Computed values

formula; space group; case; functional; remark; computed bandgap [eV]; measured
(001) Ga₂AsSb surface; No. 4; 10.9 Å film; PBEsol; -; 0.00; bulk GaAs0.5Sb0.5 (alloy, F-43m): band gap = 0.81 eV
Ti₆N; No. 162; -; BEEF-vdW; -; 0.00; -
(010) Sc₂SiSe surface; No. 63; 10.4 Å film; HSE06; -; 0.00; -
(100) InGaTe₃ surface; No. 5; 6.4 Å film; r²SCAN; -; 0.78; -
(110) Ca₅Pd₄Ag surface; No. 123; 7.4 Å film; HSE06; -; 0.00; -
Ag₂CuAl₅; No. 65; -; r²SCAN; -; 0.00; -
(100) K₄AgCl₅ surface; No. 79; 4.8 Å film; HSE06; -; 4.27; -
CoRuP2; P21/m; (001) surface, 11.5 Å film; optPBE-vdW; -; 0.00; -
(010) Pb₃CdSSe₃ surface; No. 8; 6.3 Å film; HISS; -; 1.10; -
Rb₂OsO₄; No. 121; -; HSE06; -; 2.52; -
(110) TiW₂Mn surface; No. 216; 4.3 Å film; r²SCAN; -; 0.00; -
(001) BaCuBSe₃ surface; No. 12; 14.1 Å film; HSE06; -; 1.80; -
Hf₄Fe₄Ir₂Rh₂AlIn₃; No. 42; -; HSE12; doubtful; 1.00; -
MgHgS₂; -; thin (010)-oriented layer, about 9 Å thick (on the ordered crystal's own axes), with Zn for the outermost Hg; HSE06; -; 2.91; -
LaRhNiP2; P4/nmm; -; HSE06; -; 0.00; -
ScAgTe₂; No. 113; -; HSE06; -; 1.02; -
ZrTaRu; -; (110) film, about 11 Å thick; GAM; -; 0.00; -
AgIn₁₂Bi₆; No. 148; -; HSE06; -; 0.00; -
LaPdZnGa₂; No. 119; -; HSE06; -; 0.00; -
In3AlSb2As2; Amm2; -; HSE06; -; 0.34; -
SrBi2ZrO6; R3; -; HSE06; -; 4.31; -
(100) LaRhNiGa₂ surface; No. 129; 6.4 Å film; PBEsol+DMFT; -; 0.00; -
(110) Hf₃GaN surface; No. 63; 6.4 Å film; HSE06; -; 0.00; -
In₄GeS₃; No. 59; -; r2SCAN+SOC; -; 0.00; -